Simulation summary

Compound, Space group, Functional, Result, experimental value
orthorhombic gadolinium ferrite (GdFeO3), Pnma, "PBE+U, under hydrostatic pressure", B_0 168 GPa, "bulk modulus = 182 GPa (GdFeO3-type perovskite, isothermal, from high-pressure compression)"
monoclinic chromium tetraphosphide (CrP4), C2/c, HSEsol, enthalpy of formation -0.33 eV atom⁻¹, -